Calculated properties

formula & case & method & mean length of the stretching bonds [Å] & Cartesian force constant between the bond's two atoms (along the bond) [eV/Å²] & hydrogen-bond length from H to Cl [Å] \\
\hline
SiO2(101) (α-cristobalite, 4.9 single silanols/nm²) & band of the O-H stretch of weakly hydrogen-bonded OH bonded to Si (the lower in wavenumber of 2 such; one mode per cell) at the reacting site before the step O-Hf(C5H5)2Cl* + H2O → O-Hf(C5H5)2(OH)* + HCl (earlier: HfCp2Cl2 binds at O-H and loses Cl as HCl), 1.6 nm² cell & r²SCAN+rVV10 & 0.968 & 46.4 & 2.39 \\